First-principles data

crystal, case, functional, remark, result
C diffusion along the coincidence interface of Rh(111) with N-terminated WC-type TaN(0001), "matched at 16:13 surface cells, rotated by 13.9°, TaN strained by 1.5% and 1.5%", RPBE, the same calculation in r2SCAN missed its lab check; an idealized interface, carbon interstitial migration energy in the [-101] direction 1.20 eV; carbon interstitial migration energy in the [1-21] direction 1.20 eV
diffusion of carbon along the Σ3 (112)[1-10] symmetrical tilt grain boundary in face-centered cubic copper, -, RPBE, the same calculation in r2SCAN missed its lab check, carbon interstitial migration energy in the [1-10] direction 0.48 eV; carbon interstitial migration energy in the [11-1] direction 1.19 eV
boundary diffusion of C in hcp Ru along the (10-11)[1-210] symmetric tilt boundary, -, RPBE, the same calculation in r2SCAN missed its lab check, carbon interstitial migration energy in the [1-210] direction 0.97 eV; carbon interstitial migration energy in the [10-1-2] direction 1.74 eV
boundary diffusion of C along the Σ13 (510)[001] symmetric tilt GB in body-centered cubic Mo, -, DFT-PBEsol, the same calculation in r2SCAN missed its lab check, carbon interstitial migration energy in the [001] direction 1.64 eV; carbon interstitial migration energy in the [1-50] direction 3.08 eV